Simulation summary

Calculations on Zn substituting for Ga in NaGaSi2O6 [C2/c] (1 in 4) with PBE (remark: doubtful: a missing or small moment may come from starting with too little spin, or none) yield a total spin magnetic moment of the cell of 0.000 μB and a highest spin moment of any atom of 0.000 μB. With PBE+D3(BJ), we obtain for a neutral vacancy on the Al sublattice (V_Al) (site 2 of 7) in Al₇As₄Sb₃ [R3m] (supercell size: 42 atoms) (remark: doubtful) a total spin magnetic moment of the cell of 0.002 μB and a highest spin moment of any atom of 0.000 μB. Calculations on a neutral Hg vacancy in HgSnCO [R3m] (64-atom cell) with PBEsol (remark: doubtful: the moment doesn't fit the electron count, so bands are partly filled on this k-mesh) yield a total spin magnetic moment of the cell of 1.1 μB and a highest spin moment of any atom of 0.819 μB. Calculations on a Si dopant on a B site (Si_B) (site 2 of 4) in B₂AlN₃ [P3m1] (x_Si = 25%) with PBE (remark: doubtful: the moment doesn't fit the electron count, so bands are partly filled on this k-mesh) yield a total spin magnetic moment of the cell of 0.599 μB and a highest spin moment of any atom of 0.321 μB.